Calculated properties

Formula & Case & Theory & Remark & Energy of reaction from the separated gas molecule and glass, negative when energetically favored [eV] \\
\hline
amorphous LaAlO3 & reaction Al-O + HF → Al-F + H-O of one molecule with one Al-O bond, at one 1.78 Å bond picked for a low transition state, with the attacked Al bonded to 4 O, and the leaving O to 3 Al and 1 La at angles of 91°, 92° and 175° to the bond & r2SCAN+rVV10 & this method missed its lab check on reaction energies; a learned potential made the glass; other bonds change too; the search is unsure in glasses with a metal; the molecule falls apart with no barrier; the attacked bond doesn't fully break & -1.67 \\